Ca-Ir-In-Ga compound Ca₂Ir₂In₃Ga (No. 8) / r2SCAN meta-GGA / unscreened plasma energy of free electrons: 4.45 eV / least unscreened plasma energy over polarisations: 2.89 eV / lowest plasmon: 12.76 eV / plasmonic quality −ε1/ε2 at 633 nm: 0.18 / sunlight absorbed by an opaque piece: 42 % / daylight through a 10 nm film: 33 %
Mn-Pt-Cu compound MnPt₄Cu₄ (No. 139) / r2SCAN meta-GGA / unscreened plasma energy of free electrons: 6.00 eV / least unscreened plasma energy over polarisations: 5.73 eV / plasmonic quality −ε1/ε2 at 633 nm: 0.37 / sunlight absorbed by an opaque piece: 34 % / daylight through a 10 nm film: 22 % / width of hyperbolic range: 0.00 eV